Mn at the Σ5 [001] symmetric tilt grain boundary with (310) boundary plane in fcc Rh, substitutional at Rh site, 4.38 solute atoms/nm² by DFT-r2SCAN (remark: the solute changed the boundary's structure) => minimum Mn-Rh distance 2.68 angstrom, Bader-analysis charge state of the manganese solute (negative = electrons gained) 0.95 e, grain boundary expansion relative to the clean boundary, measured along the boundary normal 0.03 angstrom, Mn solute magnetic moment 4.11 μ_B